DFT results

crystal  system  functional  remark  result
perovskite CaTiO3 with 4 Bi for Ca and 4 Sc for Ti in 8 formula units  one quasi-random cell, stress-free, space group Cc, pseudocubic axes a ≤ b ≤ c, single domain at 0 K and fixed strain  r2SCAN+rVV10 with PBEsol's Born charges and ε∞  this method missed its lab check; the perovskite cell's tilts and polarity may come from its cation order; the cell is polar, so this may be a frozen ferroelectric's response; r2SCAN+rVV10 overestimates undoped CaTiO3's permittivity  isotropic average of the static dielectric tensor 50.2; static relative permittivity along the a axis 50.7; b-axis static k value 50.7; static relative permittivity along the c axis 49.3
polar orthorhombic (Pca21) HfO2 with Sr on 6.25% of the cation sites and Ta on 12.5% of the cation sites  stress-free, one quasi-random Hf26Ta4Sr2O64 cell  r²SCAN  -  mean static dielectric constant at fixed strain 25.2; ε$_{11}$^S (static, a = long axis) 20.8; ε$_{22}$^S (static) 29.0; ε$_{cc}$(0) at fixed strain, c being the polar axis 25.6
tetragonal (P42/nmc) HfO2 with Al on 6.25% of the cation sites and Mo on 3.12% of the cation sites  stress-free, one quasi-random Hf29Al2MoO64 cell  r²SCAN  the same calculation in r2SCAN+rVV10 missed its lab check; the tetragonal cell is distorted, and is tetragonal only on average; functionals disagree widely  mean static dielectric constant at fixed strain 25.1; lowest principal static κ at fixed strain 16.9; intermediate principal static dielectric constant (strain-clamped) 26.7; highest principal component of the static clamped-strain permittivity 31.6
Ruddlesden-Popper Sr5Ti4O13 with 1 Hf for Ti in 2 formula units  stress-free, space group C2, the ideal Ruddlesden-Popper cell's axes a ≤ b, single domain at 0 K and fixed strain  r2SCAN+rVV10 with PBEsol's Born charges and ε∞  this method missed its lab check; a very soft mode makes the permittivity uncertain along one axis; functionals disagree on whether it's polar  isotropic average of the static dielectric tensor 342; static relative permittivity along the a axis 476; b-axis static k value 496; static relative permittivity along the c axis 53.8